Calculated properties

Crystal & Symmetry & Functional & Remark & Result \\
\hline
VNb$_{2}$Zr$_{2}$N$_{5}$ & #156 & MS-PBEl & - & cell volume per atom 11 A^3/atom \\
MgHg2ZnTe4 & R3m & DFT-HSE06 & - & formation energy from the elements -0.5 eV per atom \\
CdSr$_{2}$O$_{3}$ & #44 & DFT-r2SCAN & without LO-TO splitting & highest Γ-point phonon frequency 486 cm-1 \\
Ga$_{2}$In$_{5}$P$_{7}$ & #119 & DFT-HSE06 & - & average electron effective mass 0.10 mₑ \\